First-principles data

LDA predicts that orthorhombic Ta3Ag (Cmmm) (at 8 gigapascals) has a density of states within about 0.2 eV of the Fermi energy of 0.757 states/eV per atom and a mean Fermi speed of 4.254 10⁵ m/s. HSE gives Sr3MoO6 (C2/m) a d_min(Mo–first shell) of 1.914 Å and a distance from Mo to its farthest first-shell neighbor of 1.915 Å.